Calculated properties

wurtzite gallium nitride [P6_3mc], Ni on the Ga site, charge state 0, 3 unpaired spins, isotropic average | PBEsol (partly with r2SCAN force constants) + T-matrix and Boltzmann transport (remark: the same calculation in r2SCAN missed its lab check; leaves out scattering by the defect's spin or reorientation) | lattice thermal conductivity at 300 K (1e17 defects/cm³) 224 W/(m K) | lattice thermal conductivity at 300 K (1e18 defects/cm³) 224 W/(m K) | lattice thermal conductivity at 300 K (1e19 defects/cm³) 221 W/(m K) | lattice thermal conductivity at 300 K (1e20 defects/cm³) 195 W/(m K) | lattice thermal conductivity at 300 K (1e21 defects/cm³) 120 W/(m K)
hydroxylated (-111) surface of monoclinic ZrO2 with 4.5 bridging OH groups per nm², surface Zr atom (bonded to 6 O, and to O of the adsorbate; 1.7 Å below the adsorbate-free surface's top heavy atom) beside reacted BuPO3H2 (split into C4H10O3P (on Zr) and H (on O)), adsorbate coverage of 0.75 per nm² | PBEsol ΔSCF on r2SCAN+rVV10 geometries (remark: its lab check passed, but had no case like this; other products may be lower; less sure for a transition metal in a compound) | core-level Zr 3d5/2 binding-energy shift (relative to the substrate's own line) 0.10 eV